First-principles data

PtRu2GaAl2 [Cmmm], 2.5 GPa by DFT-PBE → longest Ga bond length in the first coordination shell 2.618 angstrom, relative volume change -1.200 %
In7GaTe4Se4 [Pm], ε_[100] = -1%, uniaxial by r2SCAN+D3(BJ) → longest Ga bond length in the first coordination shell 2.637 angstrom, strain averaged over the two transverse directions 0.289 %
Co4GaGe3 [Pmc2_1] by DFT-PBE → longest Ga bond length in the first coordination shell 2.976 angstrom
HgZnGaSb2 [P2/m], 4 GPa by DFT-PBE → longest Ga bond length in the first coordination shell 3.068 angstrom, relative volume change -8.802 %